formula  space group  system  method  remark  result
tetragonal Hg3BeTe4 (101)  I-42m  -  r2SCAN+rVV10  -  surface energy 0.38 J/m2
tetragonal MgAl2SiN4  I-42m  -  r2SCANh  -  calculated least direct gap 4.74 eV; density 3.23 g/cm³; energy above competing phases 45 meV/atom
monoclinic K3BS3  P21/c  -  DFT-HSE06  -  calculated band gap 3.78 eV
monoclinic Ga3AlN4  Pm  -  derived from r2SCAN and from the RPA on formation and cohesion (on r2SCAN's orbitals)  -  excess of the RPA's formation energy over the functional's 0.01 eV per atom
orthorhombic GdCrB4 (010)  Pbam  -  r2SCAN+rVV10  -  work function 4.11 eV
Be3(PO4)2·2H2O  C2/c  -  DFT-HSE06  -  calculated band gap 8.02 eV
hexagonal Ni2Ga (11-24)  P63/mmc  no spin  DFT-r2SCAN  -  work function 4.67 eV
orthorhombic yttrium(III) telluride (Y2Te3)  Fddd  -  DFT-r2SCAN  -  shear modulus 22 GPa; Young's modulus 54 GPa
cubic Sc3Ir4Zn  Im-3m  -  DFT-r2SCAN  -  density of Ir d states at the Fermi level 0.2068 per eV per Ir atom
wolframite-type scandium tantalate  P2/c  -  DFT-r2SCAN  -  net magnetic moment 0.00 μB/atom
cubic Mo4Co2C  Fd-3m  -  DFT-PBEsol  -  calculated band gap 0.00 eV
TmMnSi  Pnma  -  PBEsol+DMFT at 600 K with a fixed double counting, paramagnetic  4f levels left out; 4f moments left out  paramagnet's gap by DMFT 0.0 eV; largest instantaneous local moment along one axis by DMFT 3.32 μB; paramagnet's largest lasting local moment along one axis by DMFT 3.00 μB
SrZnSn2  P21/m  (10-1) surface  DFT-r2SCAN  -  surface energy 0.57 J/m2
HfZr4N5  I4/m  (310) surface  DFT-r2SCAN  -  surface energy 1.58 J/m2
Ba2PI  R-3m  -  DFT-r2SCAN  -  net magnetic moment 0.00 μB/atom
tetragonal Fe3Ni12Ge  P4/mmm  -  DFT-r2SCAN  -  density 8.98 g/cm³; energy above competing phases 8 meV/atom; cohesive energy 4.76 eV/atom; states at Fermi level 0.59 per eV per atom